Within HSE06+D3, Na2SeS4 (space group C2/c, #15) is found to have a calculated minimum direct band gap of 2.15 eV and a calculated density of 2.78 g cm⁻³.